DFT results

Crystal, System, Theory, Remark, Result
P21/c HfO₂ with 12.5% of the cations replaced by Ti, "on a (111) polar-phase template at 0% epitaxial strain, in its own energetically favored orientation, one Hf₂₈Ti₄O₆₄ quasirandom configuration", r²SCAN+rVV10, the monoclinic phase is strongly distorted, average transverse effective charge Z*T of Ti 5.34 e; average transverse effective charge Z*T of Hf 5.26 e; average transverse effective charge Z*T of O -2.63 e
InMe3 adsorbed on bare rutile TiO2(110), molecularly adsorbed at 0.87 per nm², r²SCAN+rVV10, "at best metastable, as a reacted form is lower in r2SCAN+rVV10", shortest bond length between an In atom of the adsorbate and an O atom of the surface 2.49 Å; maximum adsorption-induced In–C bond length change 0.054 Å
OH⁻-mediated Si–Ge bond scission in the SiGe model cluster SiH₂F-GeH₃ in water, "with 3 extra explicit water molecules and 1 M etchant, via an associative route", PBE0-D3(BJ)/SMD//B3LYP-D4, "this method missed its lab check; rough, as its top isn't a saddle; ωB97M-V's barriers for Ge and SiGe are far above those from measured etch rates", "free energy of activation ΔG_act (25 °C, max. rise from reactants or any prior minimum) 34.3 kJ mol⁻¹; log10 of the Eyring rate constant per bond (s⁻¹) at 25 °C and 1 M etchant 6.8"
two-atom system of uncharged Sn and Tl in free space, "state: lowest found, energy reference: free atoms", scalar-relativistic PBE0, not checked against measurements, pair interaction energy at an interatomic distance of 0.9 Å 543.3 eV; pair interaction energy at an interatomic distance of 1 Å 347.1 eV; pair interaction energy at an interatomic distance of 1.1 Å 223.9 eV
Hf₀.₅Zr₀.₅O₂ (Pca2₁), "on a (001) polar-phase template at 0% epitaxial strain, in its own energetically favored orientation, one Hf₁₆Zr₁₆O₆₄ quasirandom configuration", DFT-LDA, not checked against measurements, energy relative to the polar orthorhombic Pca2_1 film 0.0 meV per formula unit
gaseous AsI2, name: arsenic diiodide, B2GP-PLYP-D3(BJ)//ωB97X-D3(BJ), not checked against measurements, vertical ionisation energy (VIE) 7.95 eV; ionization energy (adiabatic) 7.97 eV
amorphous phase of In-Ga-Zn-O with 4:2:3 cation stoichiometry, "Ga atom (bonded to 4 O at 1.82 to 1.87 Å), pristine, quenched model 5", LAK on r²SCAN geometries, such values missed their lab check; a learned potential made the glass, nuclear quadrupole coupling constant C_Q of ⁷¹Ga 13.1 MHz
α-cristobalite SiO₂ (101) with silanol number αOH = 4.9 nm⁻² (single silanols), "C atom (in C2H6Si; bonded to 3 H and Si; one of 2 alike) of the adsorbed product of the step O-SiMe2(NMe2)* + H → O-SiMe2* + HNMe2 (earlier: SiMe2(NMe2)2 binds at O-H and loses NMe2 as HNMe2), surface coverage 0.61 nm⁻²", PBEsol ΔSCF on r²SCAN+rVV10 geometries, "its lab check passed, but had no case like this; the product may have lower forms", "C 1s BE (vs. E_vac of the adsorbate-free surface, one-point calibration to experiment) 290.06 eV"
Cu substituting for Ni at the Σ11 (113)[1-10] symmetric tilt grain boundary in fluorite NiSi2, "most stable site, one solute atom per 0.72 nm²", r²SCAN, -, minimum Cu-Si distance from the solute 2.30 Å; Bader partial charge of the Cu impurity atom -0.56 e; Voronoi volume VV of solute Cu 12.8 Å3
O interstitial in amorphous In-Ga-O (In:Ga = 1:1), "site that forms a peroxide in charge state 0, with one O bonded to Ga at 1.92 Å and In at 2.27 Å and the other to Ga at 1.91 and 2.05 Å", DD-PBE0, "a learned potential made the glass; not checked against measurements, and a related check on crystals missed; one site in one model", (−2/0) thermodynamic transition level below the conduction band edge 1.05 eV; (−2/0) thermodynamic transition level above the valence band edge 2.53 eV
the gas-phase reaction SnH3(iPr) → SnH4 + propene, -, PBE0-D3(BJ), not checked against measurements, ΔrH(298 K) 99.8 kJ mol⁻¹; ΔS of reaction at T = 298 K and p = 1 bar 140 J/(mol K)
reaction Al(CH3CH(CH2)CH3)2* → Al(CH3CH(CH2)CH3)* + CH3CH(CH2)CH3* on Al-terminated Al3Ta(110), -, rev-vdW-DF2, this method puts whole depositions too far uphill, ΔE_rxn (species adsorbed separately) 0.21 eV
amorphous In-Ga-Zn oxide (In:Ga:Zn = 5:1:3), "O atom (bonded to 3 In; 3.81 Å from the defect) at an O vacancy holding two H (charge 0; as two H on metals; the missing O was bonded to 3 In and 1 Zn; nearest metals In at 1.9 Å, In at 2.5 Å, In at 2.5 Å, Zn at 2.6 Å and In at 3.6 Å)", LAK on r²SCAN geometries, such values missed their lab check; a learned potential made the glass, C_Q (e²qQ/h) of ¹⁷O 4.02 MHz
a-Al₃O₃N, "reaction Al-O + H2O → Al-OH + H-O of one molecule with one Al-O bond, O bound to 3 Al is displaced from Al with 2 O and 2 N ligands, at a single representative 1.79 Å bond forming Al–O–Al angles of 89° and 131°", r²SCAN+rVV10, this method missed its lab check on reaction energies; a learned potential made the glass; other bonds change too; the search is unsure in glasses with a metal; the attacked bond doesn't fully break, reaction energy relative to the gas-phase molecule and the pristine glass (negative = exothermic) 0.82 eV
unmodified tungsten (110), "ordered monolayer of the thiol C11H24OS (R-SH → RS* + ½ H2, R = 11-hydroxyundecyl)", optB88-vdW on rev-vdW-DF2 geometries, "not checked against measurements; a small difference, which magnifies errors", differential reaction energy per molecule from 3.54 to 4.04 molecules/nm² (negative = favorable) -3.2 eV; differential reaction energy per molecule from 4.04 to 4.72 molecules/nm² (negative = favorable) -3.5 eV
Al(N(CH₃)₃)* → Al* + N(CH₃)₃* on Al/Sc-terminated Al₃Sc(111), -, harmonic transition-state theory on rev-vdW-DF2, this method missed its lab check on barriers, "log10 k_fwd (s⁻¹) at 200 °C 7.4; log10 k_fwd (s⁻¹) at 300 °C 8.5; log10 k_fwd (s⁻¹) at 400 °C 9.2; log10 kb (s⁻¹ per site, unit coverages) at 300 °C 8.5"